Simulation summary

## polar orthorhombic (Pca21) Hf0.25Zr0.75O2 with Al on 6.25% of the cation sites and compensating vacancies on 1.56% of the O sites, stress-free, one quasi-random Zr23Hf7Al2O63 cell, single domain, axis 1 the long one and 3 along the polarization as counted from fluorite
DFT-PBEsol results
remark: not checked against measurements
piezoelectric tensor component e31: -1.52 C m⁻²
piezoelectric tensor component e32: -1.85 C m⁻²
piezoelectric tensor component e15: -0.29 C m⁻²
piezoelectric tensor component e24: 1.05 C m⁻²

## Sc–N bond cleavage in Sc(OH)2(H2O)-NHSc(OH)2(H2O) (a cluster model of ScN) by HF together with H3O⁺ in aqueous solution, microsolvated by 3 additional H2O, c(preassociated etchant) = 1 mol/L, entering ligand first adds to the metal center
ωB97M-V/SMD//B3LYP-D4 results
remark: this method missed its lab check; the change with temperature is unreliable; the metal has fewer neighbors than in many solids, so may react far more easily than its film; the metal may hold too few waters; ωB97M-V's barriers on metals are below measured ones; forms with a further bridge, which can be much lower, were left out
overall free-energy barrier ΔG‡ (80 °C, largest climb from the reactants or any earlier minimum): 55.0 kJ mol⁻¹
lg(k/s⁻¹) per bond from Eyring theory at 80 °C and c(preassociated etchant) = 1 mol/L: 4.7

## Pt(111)/a-HfO2/Pt(111), added N atom (bonded to 3 Pt at 1.96 to 1.98 Å and 1 Hf at 2.22 Å; 0.9 Å outside the electrode's outer plane) at interstitial N (0.9 Å outside the electrode's outer plane) in a stack
PBEsol ΔSCF on r2SCAN geometries results
remark: atoms' shifts narrowly missed their lab check; one small model of the interface; the stack has a lower, rebuilt form; the oxide's binding energies are probably too high
Fermi-level-referenced N 1s binding energy (calibrated with one measured line): 397.68 eV

## stibnite Sb2S3 in Pnma, Mo on Sb's site, on the 4c site with 5 S neighbours at a mean 2.70 Å
r2SCAN+rVV10 with HSE06 band edges results
remark: a further charge may be stable
most positive stable charge state: 3 e

## CoSi2 in No. 225, randomly distributed Sn_Si substitutional defects, 4% of Si sites, equivalent to 2.9 per 100 total lattice sites
r2SCAN on PBEsol geometries results
approximate Co share of the projected DOS at the Fermi level: 77 %
approximate Si share of the projected DOS at the Fermi level: 20 %
approximate Sn share of the projected DOS at the Fermi level: 3 %

## GaN, (v_Ga–Sc_Ga) defect complex, charge 0, spin 3/2, about Cs symmetry, nucleus: Ga with 4 N at 1.92 to 1.95 Å, 1.92 Å from the atom with the most spin, mean of 2 alike
DFT-HSE06 results
remark: the isotropic part lacks core polarization
isotropic hyperfine parameter a(⁶⁹Ga): -33.8 MHz
axial hyperfine coupling constant b of ⁶⁹Ga (with A∥ = a + 2b): -0.29 MHz

## non-crystalline Ga-Zn oxide of metal composition Ga:Zn = 5:1, O atom (bonded to 2 Ga and 1 Zn at 1.83 to 1.91 Å) (the higher in coupling of 2 such), melt-quench model no. 6, without defects
DFT-r2SCAN results
remark: such values missed their lab check; a learned potential made the glass
¹⁷O C_Q: 5.09 MHz
electric field gradient asymmetry parameter: 0.67

## NbAl3 in I4/mmm, dissolved Mn, rich limits set by the pure elements or spontaneous vacancies, ignoring other compounds
RPBE on r2SCAN geometries results
remark: the same calculation in r2SCAN missed its lab check
equilibrium activation energy for diffusion by the Al vacancy mechanism, relative to its most stable site (Nb-rich limit): 2.72 eV
activation energy for Al-vacancy-mediated diffusion at equilibrium under Al-rich conditions, referenced to the most stable site: 4.67 eV

## gaseous MoO2(acac)2, name: bis(acetylacetonato)dioxomolybdenum
G0W0@ωB97X-D3(BJ)//ωB97X-D3(BJ) results
remark: not checked against measurements
ionisation energy of occupied level 13, counted from the highest, degenerate levels grouped: 14.0 eV
ionisation energy of occupied level 14, counted from the highest, degenerate levels grouped: 14.3 eV
ionisation energy of occupied level 15, counted from the highest, degenerate levels grouped: 14.5 eV
ionisation energy of occupied level 16, counted from the highest, degenerate levels grouped: 14.6 eV
ionisation energy of occupied level 17, counted from the highest, degenerate levels grouped: 14.9 eV
ionisation energy of occupied level 18, counted from the highest, degenerate levels grouped: 15.2 eV

## Ge(100)-(2×1), with one F on each dimer atom, etch step (*Ge)2(*GeF)GeF + Cl2(g) → (*Ge)2GeClF + *GeClF (Cl2 breaking the Ge-Ge dimer bond), 1.28 nm² cell
r2SCAN+rVV10 results
remark: not checked against measurements
adsorption energy ΔE_ads of the unreacted species (more negative = more strongly bound): -0.27 eV
ΔE (separated reactants → product): -3.52 eV

## amorphous In-Ga-Zn-O (In:Ga:Zn = 2:2:1), O atom (of a hydroxyl; neighbours Zn at 2.02 Å (which has 4 O), Ga at 2.03 Å (5 O), In at 2.30 Å (6 O); H at 0.971 Å; 0.97 Å from the defect) at interstitial H (charge +1; as a hydroxyl; nearest metals Ga at 2.4 Å, In at 2.5 Å, Ga at 2.5 Å, Zn at 2.6 Å and Ga at 2.9 Å)
LAK with a full core hole on r2SCAN geometries results
remark: such values missed their lab check; a learned potential made the glass
O K-edge NEXAFS onset shift referenced to the same atom without the defect: 1.42 eV
change in oxygen K-edge X-ray absorption centroid energy from that of the same atom without the defect: 0.79 eV

## Si on C's site near the interface of nitrided SiO2 on the polar faces of 4H-SiC, 5.8 Å into the 4H-SiC from interface 2, the C face, (000-1), of 4H-SiC against nitrided SiO2, at a site bonded to 4 Si
DFT-r2SCAN results
remark: one site in one model; one charge is only metastable; the same calculation in HSE06 missed its lab check
E(+2/+1) − E_V in terms of the 4H-SiC valence band edge: -0.32 eV

## SiO2/Si0.75Ge0.25(110) strained to Si, Si dangling bond (backed by three Si, a centre of the Pb family) near the interface, 0.7 Å into the Si0.75Ge0.25 from interface 2, total charge 0, reaction: Si-H + H2O → Si-OH + H2
RPBE results
remark: one path at one site in one model; the bonds that change differ from those named; the products have a lower arrangement; not checked against measurements
E_FS relative to isolated neutral passivated site + H2O(g): 1.47 eV

## the gas-phase ion-pair formation e⁻ + Si(NMe2)(OMe)3 → Si(OMe)3⁻ + NMe2⁺ (rearranged) + e⁻
ωB97M-V//ωB97X-D3(BJ) results
remark: not checked against measurements
thermodynamic energy threshold E_thr at 0 K: 8.68 eV

## substitutional Ir at the Nb site 1.2 Å below the Si-terminated NbSi2(10-12) surface
rev-vdW-DF2 results
remark: this method missed its lab check on pure metals
ΔE_sub (Ir from Ir(s), Nb to Nb(s)): 0.06 eV
segregation energy relative to the equivalent site 4.1 Å below the surface (negative if this site is favored): -0.97 eV

## a shorted capacitor of polar (Pca21) ZrO2 (001) between Ti-ended TiN(111) electrodes, 8 cation planes thick, rock-salt TiN strained to fit the film, abrupt single-domain model, polarization counted from cubic fluorite, with 1/2 O added and 1/2 H added for each outermost cation at its top interface, at the bottom electrode
TASK on r2SCAN+rVV10 geometries results
remark: the same calculation in r2SCAN+rVV10 missed its lab check; a band edge is near the Fermi level in r2SCAN+rVV10, so carriers may spill into the film; electrons in the film probably pin an interface's barrier; includes any change in the interface's bonding
change in electron Schottky barrier height on polarization reversal (P away from minus toward the electrode): 0.92 eV